First-principles data

formula & symmetry & theory & electron effective mass [m_e] \\
\hline
LiBa3SrB3N6 & No. 166 & DFT-PBEsol & 0.38 \\